According to band alignment in G0W0 (on r2SCAN's bands), the (201) SrTa<sub>2</sub>O<sub>6</sub> surface (space group Pnma) has a G₀W₀ ionisation potential (IP) of 7.57 eV and an EA (G0W0, most stable surface) of 2.22 eV.
At the band alignment in G0W0 (on r2SCAN's bands) level, the (011) surface of Y2OS2 (space group P21/c) (remark: about 0.7 eV more on a face of like energy) shows a G₀W₀ ionisation potential (IP) of 6.62 eV and an EA (G0W0, most stable surface) of 2.54 eV.
According to band alignment in G0W0 (on r2SCAN's bands), the (100) CsBiHgTe<sub>3</sub> surface (space group Cmcm) (atoms: as cut, against: water) has a G₀W₀ ionisation potential (IP) of 5.69 eV, an EA (G0W0) of 4.47 eV, a G0W0 driving force for photocatalytic hydrogen evolution at pH 7 of -0.45 eV, a G0W0 driving force for oxygen evolution at pH 7 of 0.43 eV and a lower of the HER and OER driving forces at pH 7 (G0W0) of -0.45 eV.
According to band alignment in G0W0 (on r2SCAN's bands), the (010) surface of YGaSe3 (space group Cmc21) has a G₀W₀ ionisation potential (IP) of 7.34 eV and an EA (G0W0, most stable surface) of 4.73 eV.
According to band alignment in G0W0 (on r2SCAN's bands), the (0001) surface of Al2CS (space group R-3m) has a G₀W₀ ionisation potential (IP) of 6.79 eV and an EA (G0W0, most stable surface) of 2.95 eV.
At the band alignment in G0W0 (on r2SCAN's bands) level, the (130) Mg<sub>2</sub>ZnO<sub>3</sub> surface (space group Immm) shows a G₀W₀ ionisation potential (IP) of 6.64 eV and an EA (G0W0, most stable surface) of 0.92 eV.
At the band alignment in G0W0 (on r2SCAN's bands) level, the (100) CdBe<sub>2</sub>S<sub>3</sub> surface (space group Fdd2) shows a G₀W₀ ionisation potential (IP) of 7.38 eV and an EA (G0W0, most stable surface) of 2.82 eV.
According to band alignment in G0W0 (on r2SCAN's bands), the (010) GaBr surface (space group Cmcm) has a G₀W₀ ionisation potential (IP) of 6.04 eV and an EA (G0W0, most stable surface) of 3.49 eV.
According to band alignment in G0W0 (on r2SCAN's bands), the (0001) Ag<sub>2</sub>SiF<sub>6</sub> surface (space group P-3m1) (remark: about 0.3 eV more on a face of like energy; the crystal distorts in a learned potential) has a G₀W₀ ionisation potential (IP) of 9.36 eV and an EA (G0W0, most stable surface) of 3.22 eV.
At the band alignment in G0W0 (on r2SCAN's bands) level, the (100) SnSO<sub>4</sub> surface (space group Pnma) (remark: about 1.7 eV less on a face of like energy; the crystal distorts in a learned potential) shows a G₀W₀ ionisation potential (IP) of 9.76 eV, an EA (G0W0) of 3.21 eV, a hole barrier height Φ<sub>h</sub> from rutile-phase TiO<sub>2</sub> (G0W0) of 1.59 eV and a minimum band offset relative to rutile TiO<sub>2</sub> (G0W0) of 1.58 eV.
According to band alignment in G0W0 (on r2SCAN's bands), the (0001) rhombohedral Al<sub>4</sub>C<sub>3</sub> surface has a G₀W₀ ionisation potential (IP) of 5.01 eV and an EA (G0W0, most stable surface) of 2.59 eV.
According to band alignment in G0W0 (on r2SCAN's bands), the (110) CdAs<sub>2</sub> surface (space group I4<sub>1</sub>22) has a G₀W₀ ionisation potential (IP) of 4.99 eV and an EA (G0W0) of 4.05 eV.
At the band alignment in G0W0 (on r2SCAN's bands) level, the (0001) surface of TlPt2S3 (space group P-3m1) shows a G₀W₀ ionisation potential (IP) of 5.37 eV, an EA (G0W0) of 4.03 eV, a G0W0 driving force for photocatalytic hydrogen evolution at pH 7 of -0.01 eV, a G0W0 driving force for oxygen evolution at pH 7 of 0.11 eV and a lesser of the water reduction and oxidation margins at pH 7 from G_0W_0 band edges of the most stable face of -0.01 eV.
According to band alignment in G0W0 (on r2SCAN's bands), the (10-1) double perovskite Sr<sub>2</sub>ZnWO<sub>6</sub> surface (space group P2<sub>1</sub>/c) (remark: about 1.4 eV less on a face of like energy) has a G₀W₀ ionisation potential (IP) of 7.67 eV and an EA (G0W0, most stable surface) of 2.65 eV.
At the G0W0@r2SCAN, with the vacuum from r2SCAN level, the (100) Ca(SCN)<sub>2</sub> surface (space group C2/c) shows a G₀W₀ ionisation potential (IP) of 8.19 eV and an EA (G0W0) of 2.13 eV.
At the band alignment in G0W0 (on r2SCAN's bands) level, the (0001) TlErTe<sub>2</sub> surface (space group R-3m) (remark: 4f levels left out) shows a G₀W₀ ionisation potential (IP) of 3.96 eV and an EA (G0W0, most stable surface) of 2.52 eV.
At the band alignment in G0W0 (on r2SCAN's bands) level, the (0001) surface of 1T-HfSe2 (space group P-3m1) shows a G₀W₀ ionisation potential (IP) of 6.43 eV, an EA (G0W0) of 5.11 eV, a G0W0 driving force for photocatalytic hydrogen evolution at pH 7 of -1.08 eV, a G0W0 driving force for oxygen evolution at pH 7 of 1.18 eV and a lesser of the water reduction and oxidation margins at pH 7 from G_0W_0 band edges of the most stable face of -1.08 eV.
At the band alignment in G0W0 (on r2SCAN's bands) level, the (001) Sr<sub>4</sub>AlTi<sub>2</sub>NbO<sub>12</sub> surface (space group I4/mmm) (remark: from the mean of two faces 2.4 eV apart) shows a G₀W₀ ionisation potential (IP) of 6.31 eV and an EA (G0W0, most stable surface) of 2.38 eV.
According to band alignment in G0W0 (on r2SCAN's bands), the (101) Pb<sub>3</sub>GeO<sub>5</sub> surface (space group P2<sub>1</sub>) has a G₀W₀ ionisation potential (IP) of 6.43 eV and an EA (G0W0, most stable surface) of 2.62 eV.
According to band alignment in G0W0 (on r2SCAN's bands), the (001) Sr<sub>3</sub>Ga<sub>2</sub>O<sub>6</sub> surface (space group I4/mmm) has a G₀W₀ ionisation potential (IP) of 5.68 eV and an EA (G0W0, most stable surface) of 2.21 eV.
According to band alignment in G0W0 (on r2SCAN's bands), the (01-18) Mg<sub>4</sub>TeSe<sub>2</sub>S surface (space group R3m) has a G₀W₀ ionisation potential (IP) of 4.95 eV and an EA (G0W0, most stable surface) of 3.06 eV.
At the band alignment in G0W0 (on r2SCAN's bands) level, the (001) surface of AlSiP3 (space group Pnma) shows a G₀W₀ ionisation potential (IP) of 5.76 eV and an EA (G0W0) of 4.81 eV.
According to band alignment in G0W0 (on r2SCAN's bands), the (0001) Bi<sub>2</sub>SeS<sub>2</sub> surface (space group R-3m) has a G₀W₀ ionisation potential (IP) of 6.86 eV and an EA (G0W0, most stable surface) of 5.51 eV.
According to band alignment in G0W0 (on r2SCAN's bands), the (11-20) surface of ZnGaPS (space group R3m) has a G₀W₀ ionisation potential (IP) of 6.49 eV and an EA (G0W0) of 3.47 eV.
According to band alignment in G0W0 (on r2SCAN's bands), the (010) surface of Cd2SnO4 (space group Pbam) has a G₀W₀ ionisation potential (IP) of 7.30 eV and an EA (G0W0, most stable surface) of 5.09 eV.
According to band alignment in G0W0 (on r2SCAN's bands), the (21-34) In<sub>3</sub>GaO<sub>6</sub> surface (space group R-3) has a G₀W₀ ionisation potential (IP) of 7.68 eV and an EA (G0W0, most stable surface) of 4.30 eV.
According to band alignment in G0W0 (on r2SCAN's bands), the (100) surface of MgSc2S4 (space group Fd-3m) has a G₀W₀ ionisation potential (IP) of 6.94 eV and an EA (G0W0, most stable surface) of 3.58 eV.
According to band alignment in G0W0 (on r2SCAN's bands), the (11-20) SrZn<sub>4</sub>O<sub>5</sub> surface (space group P3m1) (atoms: as cut) has a G₀W₀ ionisation potential (IP) of 5.85 eV and an EA (G0W0) of 3.87 eV.
According to band alignment in G0W0 (on r2SCAN's bands), the (111) Ca<sub>2</sub>ZrO<sub>4</sub> surface (space group Pbam) has a G₀W₀ ionisation potential (IP) of 6.61 eV and an EA (G0W0, most stable surface) of 0.38 eV.
At the band alignment in G0W0 (on r2SCAN's bands) level, the (001) BiInTe surface (space group Pnma) shows a G₀W₀ ionisation potential (IP) of 5.46 eV, an EA (G0W0) of 4.89 eV, a hole barrier height from Si (G0W0, most stable facet) of -0.47 eV, a lowest carrier injection barrier from silicon in single-shot GW of -0.47 eV and a G0W0 electron injection barrier from Si at the most stable facet of -0.27 eV.
According to G0W0@r2SCAN, with the vacuum from r2SCAN, the (001) Ca<sub>11</sub>(CN<sub>2</sub>)<sub>2</sub>N<sub>6</sub> surface (space group P4<sub>2</sub>/mnm) (atoms: as cut) has a G₀W₀ ionisation potential (IP) of 4.35 eV and an EA (G0W0) of 2.37 eV.
At the band alignment in G0W0 (on r2SCAN's bands) level, the (010) surface of Cd3Te2Se (space group Cc) shows a G₀W₀ ionisation potential (IP) of 6.42 eV and an EA (G0W0, most stable surface) of 4.76 eV.